Calculated properties

r2SCAN meta-GGA predicts that monoclinic Sm2OS2 (P2_1/c) (at 600 kelvin) has a frequency at 50% cumulative lattice thermal conductivity for 100 nm grains of 53 cm^-1 and a frequency at 90% cumulative lattice thermal conductivity for 100 nm grains of 156 cm^-1.

r2SCAN meta-GGA predicts that rhombohedral Y6TeO12 (R-3) (at 600 kelvin) has a frequency at 50% cumulative lattice thermal conductivity for 100 nm grains of 79 cm^-1 and a frequency at 90% cumulative lattice thermal conductivity for 100 nm grains of 234 cm^-1.

r2SCAN meta-GGA gives CuGaAlO4 (P4122) (at 300 K) a frequency at 50% cumulative lattice thermal conductivity for 100 nm grains of 97 cm^-1 and a frequency at 90% cumulative lattice thermal conductivity for 100 nm grains of 197 cm^-1.

r2SCAN+rVV10 predicts that triclinic AsO2 (P-1) (at 300 kelvin) has a frequency at 50% cumulative lattice thermal conductivity for 100 nm grains of 62 cm^-1 and a frequency at 90% cumulative lattice thermal conductivity for 100 nm grains of 226 cm^-1.

r2SCAN meta-GGA predicts that akimotoite (MgSiO3) (at 300 kelvin) has a frequency at 50% cumulative lattice thermal conductivity for 100 nm grains of 182 cm^-1 and a frequency at 90% cumulative lattice thermal conductivity for 100 nm grains of 415 cm^-1.

r2SCAN+rVV10 gives 1T-SnSeS (at 600 kelvin) a frequency at 50% cumulative lattice thermal conductivity for 100 nm grains of 62 cm^-1 and a frequency at 90% cumulative lattice thermal conductivity for 100 nm grains of 118 cm^-1.

r2SCAN+rVV10 predicts that orthorhombic Sr2BiGaSe5 (Cmc2_1) (at 600 kelvin) has a frequency at 50% cumulative lattice thermal conductivity for 100 nm grains of 38 cm^-1 and a frequency at 90% cumulative lattice thermal conductivity for 100 nm grains of 121 cm^-1.

r2SCAN+rVV10 gives rhombohedral TlDyTe2 (R-3m) (at 300 kelvin) a frequency at 50% cumulative lattice thermal conductivity for 100 nm grains of 32 cm^-1 and a frequency at 90% cumulative lattice thermal conductivity for 100 nm grains of 114 cm^-1.

r2SCAN meta-GGA gives monoclinic ScOF (P2_1/c) (at 300 kelvin) a frequency at 50% cumulative lattice thermal conductivity for 100 nm grains of 122 cm^-1 and a frequency at 90% cumulative lattice thermal conductivity for 100 nm grains of 344 cm^-1.

r2SCAN+U gives tetragonal MnTaWO6 (P4_2nm) (at 600 kelvin) a frequency at 50% cumulative lattice thermal conductivity for 100 nm grains of 82 cm^-1 and a frequency at 90% cumulative lattice thermal conductivity for 100 nm grains of 277 cm^-1.

r2SCAN meta-GGA gives tetragonal Na2SnF6 (P4_2/mnm) (at 300 kelvin) a frequency at 50% cumulative lattice thermal conductivity for 100 nm grains of 52 cm^-1 and a frequency at 90% cumulative lattice thermal conductivity for 100 nm grains of 207 cm^-1.

r2SCAN meta-GGA gives monoclinic GaSbO4 (P2_1/c) (at 600 kelvin) a frequency at 50% cumulative lattice thermal conductivity for 100 nm grains of 120 cm^-1 and a frequency at 90% cumulative lattice thermal conductivity for 100 nm grains of 310 cm^-1.

r2SCAN meta-GGA gives orthorhombic LiCaN (Pnma) (at 600 kelvin) a frequency at 50% cumulative lattice thermal conductivity for 100 nm grains of 120 cm^-1 and a frequency at 90% cumulative lattice thermal conductivity for 100 nm grains of 312 cm^-1.

r2SCAN+U gives orthorhombic NaFeF3 (Cmcm) (at 300 kelvin) a frequency at 50% cumulative lattice thermal conductivity for 100 nm grains of 89 cm^-1 and a frequency at 90% cumulative lattice thermal conductivity for 100 nm grains of 296 cm^-1.

r2SCAN meta-GGA gives trigonal Na2PtC2 (P-3m1) (at 600 kelvin) a frequency at 50% cumulative lattice thermal conductivity for 100 nm grains of 62 cm^-1 and a frequency at 90% cumulative lattice thermal conductivity for 100 nm grains of 590 cm^-1.

r2SCAN meta-GGA predicts that trigonal Tm2O2(CN2) (P-3m1) (at 600 kelvin) has a frequency at 50% cumulative lattice thermal conductivity for 100 nm grains of 87 cm^-1 and a frequency at 90% cumulative lattice thermal conductivity for 100 nm grains of 195 cm^-1.